Simulation summary

HSE06 hybrid DFT gives Na2TeF6 (P-31m) a calculated smallest direct gap of 5.452 eV.

LDA (VWN) gives LaNiSb (lanthanum nickel antimonide) (F-43m, no. 216) a calculated smallest direct gap of 0.829 eV.

evGW@r2SCAN gives CsSbTe2 (R3m, no. 160) a calculated smallest direct gap of 1.909 eV.

HSE06 hybrid DFT gives AsI3Zn3 (Pm, no. 6) a calculated smallest direct gap of 2.466 eV.

r2SCAN meta-GGA gives Pb6CdSTe6 (R3m) (-1.5% biaxial strain in the (0001) plane) a calculated smallest direct gap of 0.975 eV.

evGW@r2SCAN gives NaAg2YCl6 (sodium silver yttrium chloride) (R-3, no. 148) a calculated smallest direct gap of 6.377 eV.

HSE06 hybrid DFT predicts that NOP (Cc, no. 9) (+1.5% isotropic strain within the (001) plane) has a calculated smallest direct gap of 7.186 eV.

MS2 gives CsInTe2 (I-4m2) a calculated smallest direct gap of 1.102 eV.